Computed values

| compound | case | method | remark | activation barrier from reactants adsorbed at infinite separation [eV] |
|---|---|---|---|---|
| the reaction Ru(CH2CHCHCH2)(PhEt)* + O* → Ru(cyclo[C(CHCH3)CHCHCHCHCH])(CH2CHCHCH2)* + OH* on Ru(10-11) | PhEt: ethylbenzene | rev-vdW-DF2 | this method missed its lab check; the barrier may be far too high, as the path may not begin at the reactant's lowest pose | 1.56 |
| Langmuir–Hinshelwood step acac(ad) + O(ad) → CH3C(O)CC(CH3)O(ad) + OH(ad) on Mo(110) | acac: acetylacetonate | RPBE//rev-vdW-DF2 | - | 1.65 |